r2SCAN predicts that Ta self-diffusion along the Σ7 (321)[-111] symmetric tilt grain boundary in bcc Ta (remark: this method missed its lab check) has a vacancy migration barrier along [-111] (Ta vacancy) of 0.93 eV and a vacancy migration barrier along [1-45] (Ta vacancy) of 1.23 eV.